Computed values

Formula; Space group; Theory; Compression modulus [GPa]
W5MoAlNi; Pmm2; hybrid DFT (HSE06); 286
HfRh6Al5; Cmmm; DFT (PBEsol); 208
Sr2Au4InSi3; P-4m2; PET-OMat-S (machine-learned potential); 76
SrAgIn2; R-3m; DFT (PBEsol); 41
Al3As2Sb; Pmn21; PET-OMAD-S+D3(BJ) (machine-learned potential); 65
Y2LuSc3Pd6; Immm; DFT (r2SCAN); 109
BaScAgSe3; P21/m; PET-OMat-S+D3(BJ) (machine-learned potential); 49
Ni2CuAl4; C2/m; hybrid DFT (HSE06); 133
Ru2CoCu; P-6m2; PET-OMat-S (machine-learned potential); 210
Ta3TiVC5; I4mm; PET-OMAD-S (machine-learned potential); 289
Ta2NbP; Cmcm; PET-OMAD-S (machine-learned potential); 198
inverse perovskite Ba3PbO; -; hybrid DFT (HSE06); 38
V2CrPd; Ama2; DFT (PBEsol); 194
Be2SnSiSbAs3; P1; PET-MAD-S 1.6 (machine-learned potential); 66
SrCaAg4Al4; Imma; PET-MAD-S 1.6 (machine-learned potential); 62
HfNb2B4; Immm; DFT (PBEsol); 272
CaCu2Si; P63/mmc; PET-OMAD-S (machine-learned potential); 66
Sr2CuO2ClBr; I4mm; DFT (PBEsol); 47
Hf3ZrBi2As2; P3m1; PET-OMat-S (machine-learned potential); 103
BaPd3Ga4; P4/mmm; hybrid DFT (HSE06); 70
V9Mo2; C2/m; DFT (PBEsol); 211
NiCu2Sn4; R-3m; DFT (PBEsol); 91
Fe3Pt2Ni7; P-4m2; EAM (force field); 179
CaPd2Zn2; I4/mmm; DFT (PBEsol); 90